Within PBE0-1/3, Al2PAs [P-4m2, #115] (at 4 GPa) is found to have a computed band gap of 2.96 eV.

Ga6Se5S [P3m1, #156] (+2.4% uniaxial strain along [1-100]) was studied in M11, where its computed band gap equals 5.89 eV.

Within HSE06, ScCuZnAl [F-43m, #216] is found to have a computed band gap of 0.00 eV.

CsHO [Cmc2_1, #36] (on the lattice of FrHO) was studied in HSE06, where its computed band gap equals 5.12 eV.

TiNbSi2As2 [P4mm] was studied in rev-vdW-DF2, where its computed band gap equals 0.00 eV.

Zr4GaC2S [P-6m2, #187] was studied in PBEsol, where its computed band gap equals 0.00 eV.

Within HSE06, HfZr2VN4 [P3m1, #156] is found to have a computed band gap of 0.00 eV.

CsMgBeI5 [P1, #1] was studied in HSE06, where its computed band gap equals 4.80 eV.